Calculated properties

r²SCAN run on Sc2GaAlN4 in I-4, +2.4% biaxial strain in the (001) plane finished: elastic strain energy = 4.982 meV per atom, mean in-plane stress (negative in compression) = 2.495 GPa
r²SCAN run on Fe2CrCSn in P4/mmm, +3% uniaxial strain along [001] (remark: doubtful) finished: elastic strain energy = 7.624 meV per atom
LDA run on Sr2Ge in Fm-3m, -1.5% uniaxial strain along [111], other dimensions held finished: elastic strain energy = 1.714 meV per atom, uniaxial stress σ (positive in tension) = -0.797 GPa
PET-MAD-S 1.6 (machine-learned potential) run on OII-hafnium dioxide, +2.4% biaxial strain in the (001) plane finished: elastic strain energy = 15.02 meV per atom, mean in-plane stress (negative in compression) = 9.696 GPa
r²SCAN run on orthorhombic AlAs2In3Sb2 in Cmm2, orthorhombic, +0.5% uniaxial strain along [010] finished: elastic strain energy = 0.178 meV per atom, uniaxial stress σ (positive in tension) = 0.376 GPa
r²SCAN run on rhombohedral Ag2BiCl6Tl in R3, rhombohedral, +3% biaxial strain in the (0001) plane, other dimensions held finished: elastic strain energy = 8.974 meV per atom, mean in-plane stress (negative in compression) = 1.564 GPa
PBEsol run on orthorhombic Mo4TaW3 in Pmmm, orthorhombic, -0.75% biaxial strain in the (100) plane (remark: doubtful) finished: elastic strain energy = 3.169 meV per atom
SevenNet-l3i5 (machine-learned potential) run on rhombohedral CdTe4Zn3 in R3m, rhombohedral, +1.5% uniaxial strain along [11-20] finished: elastic strain energy = 0.995 meV per atom, uniaxial stress σ (positive in tension) = 0.683 GPa
PET-OMat-S (machine-learned potential) run on monoclinic CaO4Rb2Th in P2/m, monoclinic, +1.2% biaxial strain in the (010) plane finished: elastic strain energy = 2.115 meV per atom, mean in-plane stress (negative in compression) = 1.460 GPa
LDA run on cubic boron nitride in F-43m, cubic, -0.5% biaxial strain in the (111) plane finished: elastic strain energy = 1.003 meV per atom, mean in-plane stress (negative in compression) = -5.658 GPa
rev-vdW-DF2 run on monoclinic HfS2Se2Zr in Cm, monoclinic, +3% uniaxial strain along [010] finished: elastic strain energy = 7.285 meV per atom, uniaxial stress σ (positive in tension) = 3.294 GPa
r²SCAN run on zincblende indium(III) phosphide, -0.75% biaxial strain in the (110) plane finished: elastic strain energy = 1.259 meV per atom, mean in-plane stress (negative in compression) = -1.028 GPa
r²SCAN+rVV10 run on GeS in P3m1, +1% biaxial strain in the (0001) plane finished: elastic strain energy = 1.385 meV per atom, mean in-plane stress (negative in compression) = 0.974 GPa
rVV10 run on monoclinic Ge2S3Se in Pm, monoclinic, +2% biaxial strain in the (100) plane, other dimensions held finished: elastic strain energy = 8.442 meV per atom, mean in-plane stress (negative in compression) = 3.030 GPa
MS-PBEl run on tetragonal F4O2Rb2Te in I4/m, tetragonal, -1.6% uniaxial strain along [001] finished: elastic strain energy = 0.463 meV per atom, uniaxial stress σ (positive in tension) = -0.256 GPa
MS1 run on rhombohedral Ba2BiNbO6 in R-3, rhombohedral, +1% biaxial strain in the (0001) plane finished: elastic strain energy = 1.947 meV per atom, mean in-plane stress (negative in compression) = 2.214 GPa